Simulation summary

Within r2SCAN+rVV10, harmonic, olivine-type Mg2GeS4 is found to have a r2SCAN+vdW rms vibrational amplitude of Ge per Cartesian direction at 298 K of 0.085 Å.